{"compound": "Ti₄NiIr intermetallic", "space_group": "#123", "method": "r2SCAN", "permittivity at 633 nm (ε1)": 3.6, "permittivity at 633 nm (ε2)": 29}
{"compound": "PdAl₂ intermetallic", "space_group": "#225", "method": "r2SCAN", "permittivity at 633 nm (ε1)": -15, "permittivity at 633 nm (ε2)": 3.0}
{"compound": "Sc₂Rh₅SiB₂", "space_group": "#127", "method": "r2SCAN", "permittivity at 633 nm (ε1)": 7.3, "permittivity at 633 nm (ε2)": 18}
{"compound": "LaMg11Cu", "space_group": "C2/m", "method": "r2SCAN", "permittivity at 633 nm (ε1)": -22, "permittivity at 633 nm (ε2)": 19}
{"compound": "Ca₂AuGa₂ intermetallic", "space_group": "#12", "method": "r2SCAN", "permittivity at 633 nm (ε1)": -6.4, "permittivity at 633 nm (ε2)": 17}
{"compound": "Sr₂Rh₄AuSn₃ intermetallic", "space_group": "#115", "method": "r2SCAN", "permittivity at 633 nm (ε1)": -4.9, "permittivity at 633 nm (ε2)": 16}
{"compound": "Ni₅Ir₃ intermetallic", "space_group": "#123", "method": "r2SCAN", "permittivity at 633 nm (ε1)": -20, "permittivity at 633 nm (ε2)": 29}
{"compound": "PtAgSn₂ intermetallic", "space_group": "#164", "method": "r2SCAN", "permittivity at 633 nm (ε1)": -16, "permittivity at 633 nm (ε2)": 20}
{"compound": "Y₃Zn₄Ga₂ intermetallic", "space_group": "#12", "method": "r2SCAN", "permittivity at 633 nm (ε1)": -5.4, "permittivity at 633 nm (ε2)": 11}
{"compound": "YbNi₂P₂ (ytterbium nickel phosphide)", "space_group": "#139", "method": "r2SCAN", "permittivity at 633 nm (ε1)": 0.05, "permittivity at 633 nm (ε2)": 15}
{"compound": "Pd₄CuGa intermetallic", "space_group": "#65", "method": "r2SCAN", "permittivity at 633 nm (ε1)": -9.2, "permittivity at 633 nm (ε2)": 15}
{"compound": "YScRh₄Ga₂ intermetallic", "space_group": "#123", "method": "r2SCAN", "permittivity at 633 nm (ε1)": -5.3, "permittivity at 633 nm (ε2)": 17}